hydroxylated α-Al2O3(0001) slab with 15.3 bridging OH per nm² of surface, ordered monolayer of the aminosilane C10H12F5NSi (O-H* + R-SiMe2(NMe2) → O-SiMe2R* + HNMe2, R = pentafluorophenyl) by BEEF-vdW on rev-vdW-DF2 geometries (remark: not checked against measurements; a small difference, which magnifies errors) -> grafting energy per additional molecule between grafting densities of 2.04 and 2.56 nm⁻² (negative = favourable) 1.6 eV
clean AlN(10-10) surface, ordered monolayer of the thiol C11H24OS (R-SH → RS* + H*, R = 11-hydroxyundecyl, H* on a surface anion) by optB88-vdW on rev-vdW-DF2 geometries (remark: not checked against measurements; a small difference, which magnifies errors) -> grafting energy per additional molecule between grafting densities of 2.59 and 3.24 nm⁻² (negative = favourable) -4.2 eV, grafting energy per additional molecule between grafting densities of 3.24 and 4.32 nm⁻² (negative = favourable) -4.6 eV